Simulation summary

* ZnInGaO4 (space group R3m, rhombohedral), Si substitutional on Zn, ordered model, charge +2, no free-carrier scattering, 1e20 defects/cm³: HSE06 (partly with r2SCAN force constants) + T-matrix and Boltzmann transport (remark: the same calculation in r2SCAN missed its lab check on dopants that give free carriers; the defect's scattering is probably a little low; the real, disordered material conducts heat much less well) lattice thermal conductivity at 300 K (perpendicular to c) 19.7 W/(m K), lattice thermal conductivity at 300 K (along c) 13.2 W/(m K)
* wurtzite GaN, Si substitutional on Ga, charge +1, no free-carrier scattering, 1e20 defects/cm³, averaged over directions: PBEsol (partly with r2SCAN force constants) + T-matrix and Boltzmann transport (remark: the same calculation in r2SCAN missed its lab check on dopants that give free carriers) lattice thermal conductivity at 300 K (with only the defect's mass change) 167 W/(m K)
* monoclinic HfO2 (space group P2_1/c, monoclinic), C substitutional on O, threefold O site, charge +4, C relaxed off the site, like an interstitial beside a vacancy, no free-carrier scattering, averaged over directions: r2SCAN + T-matrix and Boltzmann transport (remark: this method missed its lab check on dopants that give free carriers; the defect's scattering is probably a little low; the host's anharmonic force constants fit less well than usual) lattice thermal conductivity at 300 K (1e17 defects/cm³) 13.0 W/(m K), lattice thermal conductivity at 300 K (1e18 defects/cm³) 13.0 W/(m K), lattice thermal conductivity at 300 K (1e19 defects/cm³) 12.3 W/(m K), lattice thermal conductivity at 300 K (1e20 defects/cm³) 9.02 W/(m K), lattice thermal conductivity at 300 K (1e21 defects/cm³) 4.15 W/(m K)
* wurtzite BeO, P substitutional on O, charge -1, no free-carrier scattering, 1e20 defects/cm³, averaged over directions: HSE06 (partly with r2SCAN force constants) + T-matrix and Boltzmann transport (remark: the same calculation in r2SCAN missed its lab check on dopants that give free carriers; the change in the bonds probably reaches beyond the atoms calculated) lattice thermal conductivity at 300 K (with only the defect's mass change) 276 W/(m K)
* C (space group Fd-3m), N on C's site, charge -1, no free-carrier scattering, 1e20 defects/cm³: r2SCAN + T-matrix and Boltzmann transport (remark: this method missed its lab check on dopants that give free carriers) lattice thermal conductivity at 300 K (with only the defect's mass change) 2230 W/(m K), lattice thermal conductivity at 300 K (with only the defect's force-constant change) 952 W/(m K)
* 3C-SiC (space group F-43m), interstitial Ni, neutral: PBEsol (partly with r2SCAN force constants) + T-matrix and Boltzmann transport (remark: the same calculation in r2SCAN missed its lab check; may not be converged in the phonon mesh) lattice thermal conductivity at 300 K (1e17 defects/cm³) 480 W/(m K), lattice thermal conductivity at 300 K (1e18 defects/cm³) 459 W/(m K), lattice thermal conductivity at 300 K (1e19 defects/cm³) 373 W/(m K), lattice thermal conductivity at 300 K (1e20 defects/cm³) 215 W/(m K), lattice thermal conductivity at 300 K (1e21 defects/cm³) 83.1 W/(m K)
* zincblende GaSb (space group F-43m, cubic), Ge substitutional on Ga, charge +1, no free-carrier scattering, 1e20 defects/cm³: PBEsol (partly with r2SCAN force constants) + T-matrix and Boltzmann transport (remark: the same calculation in r2SCAN missed its lab check on dopants that give free carriers; the defect's scattering is probably a little low; the change in the bonds probably reaches beyond the atoms calculated; the host's gap nearly or wholly closes in this functional) lattice thermal conductivity at 300 K (free paths limited by boundaries to 20 nm) 3.93 W/(m K), lattice thermal conductivity at 300 K (free paths limited by boundaries to 100 nm) 8.81 W/(m K), lattice thermal conductivity at 300 K (free paths limited by boundaries to 1000 nm) 18.2 W/(m K)
* alpha-Ga2O3, interstitial H atom, charge +1, no free-carrier scattering, 1e20 defects/cm³, averaged over directions: PBEsol (partly with r2SCAN force constants) + T-matrix and Boltzmann transport (remark: the same calculation in r2SCAN missed its lab check on dopants that give free carriers; the defect's scattering is probably a little low) lattice thermal conductivity at 300 K (free paths limited by boundaries to 20 nm) 5.44 W/(m K), lattice thermal conductivity at 300 K (free paths limited by boundaries to 100 nm) 8.29 W/(m K), lattice thermal conductivity at 300 K (free paths limited by boundaries to 1000 nm) 12.1 W/(m K)
* wurtzite AlN, interstitial Fe atom, charge +2, no free-carrier scattering, averaged over directions: PBEsol (partly with r2SCAN force constants) + T-matrix and Boltzmann transport (remark: the same calculation in r2SCAN missed its lab check on dopants that give free carriers; the defect's scattering is probably a little low) lattice thermal conductivity at 300 K (1e17 defects/cm³) 312 W/(m K), lattice thermal conductivity at 300 K (1e18 defects/cm³) 308 W/(m K), lattice thermal conductivity at 300 K (1e19 defects/cm³) 275 W/(m K), lattice thermal conductivity at 300 K (1e20 defects/cm³) 155 W/(m K), lattice thermal conductivity at 300 K (1e21 defects/cm³) 49.8 W/(m K)
* rocksalt MgO, P substitutional on O, neutral, 1 unpaired electron: PBEsol (partly with r2SCAN force constants) + T-matrix and Boltzmann transport (remark: the same calculation in r2SCAN missed its lab check; leaves out scattering by the defect's spin or reorientation; the change in the bonds probably reaches beyond the atoms calculated; sensitive to a small gap between the defect's levels) lattice thermal conductivity at 300 K (1e17 defects/cm³) 54.2 W/(m K), lattice thermal conductivity at 300 K (1e18 defects/cm³) 53.6 W/(m K), lattice thermal conductivity at 300 K (1e19 defects/cm³) 49.3 W/(m K), lattice thermal conductivity at 300 K (1e20 defects/cm³) 32.2 W/(m K), lattice thermal conductivity at 300 K (1e21 defects/cm³) 11.7 W/(m K)
* zincblende GaAs, Sb substitutional on Ga, charge +2, no free-carrier scattering, 1e20 defects/cm³: HSE06 (partly with r2SCAN force constants) + T-matrix and Boltzmann transport (remark: the same calculation in r2SCAN missed its lab check on dopants that give free carriers; the change in the bonds probably reaches beyond the atoms calculated; from a small supercell, whose images affect the defect strongly) lattice thermal conductivity at 300 K (with only the defect's mass change) 37.7 W/(m K)
* zincblende GeSi (space group F-43m, cubic), In substitutional on Si, ordered model, charge -1, no free-carrier scattering, 1e20 defects/cm³: r2SCAN + T-matrix and Boltzmann transport (remark: this method missed its lab check on dopants that give free carriers; the real, disordered material conducts heat much less well) lattice thermal conductivity at 300 K (with only the defect's mass change) 59.9 W/(m K), lattice thermal conductivity at 300 K (with only the defect's force-constant change) 81.2 W/(m K)
* zincblende GaP (space group F-43m, cubic), S substitutional on P, charge +1, no free-carrier scattering: r2SCAN + T-matrix and Boltzmann transport (remark: this method missed its lab check on dopants that give free carriers; the defect's scattering is probably a little low) lattice thermal conductivity at 300 K (1e17 defects/cm³) 104 W/(m K), lattice thermal conductivity at 300 K (1e18 defects/cm³) 103 W/(m K), lattice thermal conductivity at 300 K (1e19 defects/cm³) 100 W/(m K), lattice thermal conductivity at 300 K (1e20 defects/cm³) 81.0 W/(m K), lattice thermal conductivity at 300 K (1e21 defects/cm³) 42.0 W/(m K)
* α-Al2O3, Sn substitutional on Al, charge -1, no free-carrier scattering, averaged over directions: HSE06 (partly with r2SCAN force constants) + T-matrix and Boltzmann transport (remark: the same calculation in r2SCAN missed its lab check on dopants that give free carriers; the defect's scattering is probably a little low; may not be converged in the phonon mesh) lattice thermal conductivity at 300 K (1e17 defects/cm³) 37.3 W/(m K), lattice thermal conductivity at 300 K (1e18 defects/cm³) 37.0 W/(m K), lattice thermal conductivity at 300 K (1e19 defects/cm³) 34.7 W/(m K), lattice thermal conductivity at 300 K (1e20 defects/cm³) 25.3 W/(m K), lattice thermal conductivity at 300 K (1e21 defects/cm³) 11.4 W/(m K)
* c-BAs, interstitial Li atom, charge +1, no free-carrier scattering, 1e20 defects/cm³: PBEsol (partly with r2SCAN force constants) + T-matrix and Boltzmann transport (remark: the same calculation in r2SCAN missed its lab check on dopants that give free carriers) lattice thermal conductivity at 300 K (free paths limited by boundaries to 20 nm) 21.0 W/(m K), lattice thermal conductivity at 300 K (free paths limited by boundaries to 100 nm) 69.2 W/(m K), lattice thermal conductivity at 300 K (free paths limited by boundaries to 1000 nm) 185 W/(m K)
* bixbyite In2O3, Si substitutional on In, S6-symmetric In site, charge +1, no free-carrier scattering: PBEsol (partly with r2SCAN force constants) + T-matrix and Boltzmann transport (remark: the same calculation in r2SCAN missed its lab check on dopants that give free carriers; the defect's scattering is probably a little low) lattice thermal conductivity at 300 K (1e17 defects/cm³) 12.8 W/(m K), lattice thermal conductivity at 300 K (1e18 defects/cm³) 12.8 W/(m K), lattice thermal conductivity at 300 K (1e19 defects/cm³) 12.7 W/(m K), lattice thermal conductivity at 300 K (1e20 defects/cm³) 11.8 W/(m K), lattice thermal conductivity at 300 K (1e21 defects/cm³) 8.32 W/(m K)